Simulation summary

| Crystal | Symmetry | System | Functional | Remark | Result |
|---|---|---|---|---|---|
| SiPH₆F | - | 2D slab | TPSS | - | direction-averaged hole mass mh (harmonic mean) 3.412 m_0 |
| In6P5As | P3m1 | - | GGA-PBEsol | doubtful: the gap is so narrow that the bands may be inverted | direction-averaged hole mass mh (harmonic mean) 0.084 m_0 |
| ordered Sn₀.₅Ge₀.₅S₀.₅Se₀.₅ | Pmc2₁ | (001) plane strained biaxially by -2% | rev-vdW-DF2 | doubtful: the gap is so narrow that the bands may be inverted | direction-averaged hole mass mh (harmonic mean) 0.316 m_0 |
| ZnH₂O₂ | - | 2D slab | LDA+U | doubtful | direction-averaged hole mass mh (harmonic mean) 1.303 m_0 |
| Ca₂TiSnO₆ | P4/mmm | - | GGA-PBE | - | direction-averaged hole mass mh (harmonic mean) 1.213 m_0 |
| Cs₃TiF₇ | P4/mbm | - | BLYP | doubtful | direction-averaged hole mass mh (harmonic mean) 3.250 m_0 |
| Mg5ZnS6 | C2/m | +2% uniaxial strain along [100] | WC | - | direction-averaged hole mass mh (harmonic mean) 0.689 m_0; E_strain 2.716 meV atom⁻¹; uniaxial stress σ (positive in tension) 2.481 GPa |
| TiSiC₂ | R3m | - | GGA-PBE | - | direction-averaged hole mass mh (harmonic mean) 1.411 m_0; Hill shear modulus 69.01 GPa; Young's modulus E in the Hill approximation 183.5 GPa; elastic stiffness coefficient c11 336.8 GPa; elastic stiffness coefficient c12 103.0 GPa |
| ScSi₂NbO₈ | I4̄m2 | (110) plane strained biaxially by -3.6% | GGA-PBEsol | - | direction-averaged hole mass mh (harmonic mean) 2.373 m_0; E_strain 30.84 meV atom⁻¹; average in-plane stress (tensile positive) -13.42 GPa |
| Na₂VNbO₆ | Fm3̄m | - | rSCAN | doubtful | direction-averaged hole mass mh (harmonic mean) 1.597 m_0 |
| ordered Na₀.₄Li₀.₆F | I4/mmm | - | GGA-PBE | doubtful | direction-averaged hole mass mh (harmonic mean) 3.593 m_0 |
| CoRh2O4 | Fd-3m | -1% biaxial strain in the (001) plane | GGA-PBEsol | doubtful: the gap is so narrow that the bands may be inverted | direction-averaged hole mass mh (harmonic mean) 0.818 m_0 |
| BiSbSe₃ | - | 2D slab, strained +2.25% along both in-plane axes | GGA-PBEsol | - | direction-averaged hole mass mh (harmonic mean) 0.809 m_0; E_strain 7.525 meV atom⁻¹; mean in-plane 2D stress (positive = tensile) 1.842 N/m |
| ordered Sn₂.₂₅Ge₀.₇₅O₄ | C222 | with the lattice vectors of Sn₉Pb₃O₁₆ | PW91 | doubtful | direction-averaged hole mass mh (harmonic mean) 1.659 m_0 |
| tetragonal thallium indium ditelluride | - | applied [100]–[001] shear of +4.5% | GGA-PBE | - | direction-averaged hole mass mh (harmonic mean) 0.436 m_0; E_strain 2.306 meV atom⁻¹; shear stress τ 0.476 GPa |
| ordered Ba₀.₅Sr₀.₅ZrO₃ | Amm2 | +0.5% axial strain in the [001] direction | DFT-LDA | - | direction-averaged hole mass mh (harmonic mean) 1.302 m_0 |
| SnHfO₄ | P4̄2₁m | under uniaxial strain of +3% in the [110] direction, other dimensions fixed | r2SCAN+rVV10 | - | direction-averaged hole mass mh (harmonic mean) 1.737 m_0 |
| PbZnNCl | P3m1 | (0001) plane strained biaxially by +1.5% | rev-vdW-DF2 | - | direction-averaged hole mass mh (harmonic mean) 1.200 m_0; E_strain 2.098 meV atom⁻¹; average in-plane stress (tensile positive) 1.219 GPa |
| MgY₂S₄ | P6̄m2 | - | GGA-PBE | - | direction-averaged hole mass mh (harmonic mean) 1.928 m_0; Hill shear modulus 8.12 GPa; Young's modulus E in the Hill approximation 23.18 GPa; elastic stiffness coefficient c11 59.82 GPa; elastic stiffness coefficient c12 51.61 GPa |
| theta-Al2O3 | C2/m | +4.5% uniaxial strain along [010] | GGA-PBE | doubtful | direction-averaged hole mass mh (harmonic mean) 5.715 m_0 |
| CoSbS | P213 | -1.6% biaxial strain in the (001) plane | GGA-PBEsol | doubtful | direction-averaged hole mass mh (harmonic mean) 0.456 m_0 |
| ScAlSe₂Te | R3m | - | DFT-LDA | - | direction-averaged hole mass mh (harmonic mean) 0.383 m_0 |
| perovskite sodium zinc fluoride | - | biaxially strained by +3% in the (001) plane, cell otherwise fixed | r2SCAN meta-GGA | doubtful | direction-averaged hole mass mh (harmonic mean) 1.600 m_0 |
| InGa₂P₃ | P3m1 | biaxially strained by +1.5% in the (0001) plane, cell otherwise fixed | PBEsol+D3(BJ) | - | direction-averaged hole mass mh (harmonic mean) 0.184 m_0; E_strain 5.844 meV atom⁻¹; average in-plane stress (tensile positive) 2.826 GPa |